DFT-PBEsol predicts that m-Hf₀.₅Zr₀.₅O₂ (space group P21/c) with uncompensated oxygen vacancies at 1.56% of oxygen sites (epitaxial constraint: polar phase (111), biaxial strain +2%, orientation of lowest energy for this phase, 1 SQS, Hf₁₆Zr₁₆O₆₃) (remark: not checked against measurements) has an energy above the polar Pca2_1 film of -21.6 meV per formula unit.

HSE06 on r2SCAN+rVV10 geometries gives the polar Pca2₁ phase of Hf₀.₅Zr₀.₅O₂ with 6.25 cat.% Lu and compensating vacancies on 1.56% of O sites (epitaxial constraint: polar phase (001), biaxial strain +2%, orientation of lowest energy for this phase, 1 SQS, Hf₁₅Zr₁₅Lu₂O₆₃) (remark: not checked against measurements) an energy above the polar Pca2_1 film of -13.5 meV per formula unit.

r2SCAN+rVV10 predicts that monoclinic P21/c Hf₀.₅Zr₀.₅O₂ doped with 6.25% Sn on the cation sites (epitaxial constraint: polar phase (001), biaxial strain 0%, orientation of lowest energy for this phase, 1 SQS, Hf₁₅Zr₁₅Sn₂O₆₄) (remark: not checked against measurements) has an energy above the polar Pca2_1 film of -28.7 meV per formula unit.

HSE06 on r2SCAN+rVV10 geometries gives the polar Pca2₁ phase of HfO₂ with 6.25 cat.% Sc and compensating vacancies on 1.56% of O sites (epitaxial constraint: polar phase (111), biaxial strain +2%, orientation of lowest energy for this phase, 1 SQS, Hf₃₀Sc₂O₆₃) (remark: not checked against measurements) an energy above the polar Pca2_1 film of 0.0 meV per formula unit.